Calculated properties

compound; space group; case; theory; remark; result
(10-10) Co3U2Si surface; No. 194; 8.7 Å film; optPBE-vdW; -; work function 3.66 eV
IrB (iridium monoboride); No. 194; neutral vacant B site (VB), 32-atom cell, Ir-rich; SevenNet-l3i5 (machine-learned potential); doubtful: it relaxed to a cell whose proportions differ from the given one's by over 8%; formation energy -0.88 eV